First-principles data

Compound	Symmetry	Functional	p-type Fermi surface complexity factor calculated with the HSE06 hybrid functional	HSE06 hole DOS mass [m0]	Smallest principal hole effective mass (HSE06) [m0]	Maximum effective mass of holes over all directions with the HSE06 hybrid functional [m0]	min[E_VB1(k) − E_VB2(k)] for the top two valence bands near the VBM (HSE06) [eV]	Assured valence-band Fermi surface complexity factor N_v*K* from HSE06
ordered W₀.₅Mo₀.₅Te₂	P6̄m2	HSE06	0.90	0.58	0.52	0.90	0.19	0.9